DFT results

Compound & Symmetry & System & Theory & Remark & Result \\
\hline
GeNi$_9$Sb$_2$ & P4/mmm & -1% uniaxial strain along [001] & HSE06 & - & DOS near E$_F$ (about ±0.4 eV) 0.426 states/eV per atom; strain-induced change in total energy 0.655 meV atom⁻¹; longitudinal stress in uniaxial tension (+) or compression (−) -1.712 GPa \\
AsO$_4$Yb & I4$_1$/amd & -1.5% uniaxial strain along [001] & HSE06 & 4f levels left out & theoretical bandgap 6.07 eV \\
C$_6$FeGe$_2$P$_6$ & P-31m & - & HSE06 & - & theoretical bandgap 1.28 eV \\
Ga$_2$SrYZn$_2$ & P-3m1 & - & HSE06 & - & DOS near E$_F$ (about ±0.2 eV) 0.300 states/eV per atom \\
Li2ZnTi3O8 & P213 & +1.6% biaxial strain in the (001) plane, other dimensions held & r²SCAN & - & theoretical bandgap 3.67 eV \\
Bi$_3$La$_6$PSe$_2$ & C2/m & - & AM05 & doubtful: it includes the strain energy of another functional's geometry & ΔE$_f$ -1.42 eV/atom \\
C$_4$MoNb$_3$ & I4/mmm & - & LDA & - & theoretical bandgap 0.00 eV \\
Zr4S5Se2Te & P3m1 & at 2 GPa & rev-vdW-DF2 & doubtful: the average over energy may be far from the value at the Fermi level itself, and can even change the other way & DOS near E$_F$ (about ±0.4 eV) 0.474 states/eV per atom \\